DFT results

We ran r2SCAN+SOC on an arsenic substitutional on germanium in PdHfGe in P6₃mc (1 in 12) and found that its density of states within about 0.4 eV of the Fermi level is 0.264 states/eV per atom.